When Rb3SbO3Se (space group No. 161) is calculated with r²SCAN+rVV10, the field gradient Vzz (Se) is 41.0 ×10²¹ V/m² and the field gradient's asymmetry (Se) is 0.00.